Ca2Pt3Ga5 (Ibam) was studied in r²SCAN, where its lightness in the CIE L*a*b* color space equals 77, its redness (a*) equals 2, its CIELAB b* equals 8 and its CIELAB chroma equals 8.

Within r²SCAN, Zr2Rh2Ga (Immm) is found to have a lightness in the CIE L*a*b* color space of 74, a redness (a*) of 7, a CIELAB b* of 1 and a CIELAB chroma of 7.

Within r²SCAN, Ti2MnPtSb2 (R3m) is found to have a lightness in the CIE L*a*b* color space of 74, a redness (a*) of -2, a CIELAB b* of 0.00 and a CIELAB chroma of 2.

Nb4AgGaC2 (P-6m2) was studied in r²SCAN, where its lightness in the CIE L*a*b* color space equals 74, its redness (a*) equals 1, its CIELAB b* equals -1 and its CIELAB chroma equals 2.